monoclinic In3Ga2Al3N8 (Cm, No. 8) was studied in PET-OMat-S (machine-learned potential), where its E_f equals -0.6 eV atom⁻¹.
Cd incorporated on the In sublattice (CdIn) in hexagonal Hf4InAlC2 (P-6m2, No. 187) (1 in 4) was studied in SevenNet-l3i5 (machine-learned potential), where its energy of substitution equals 0.5 eV.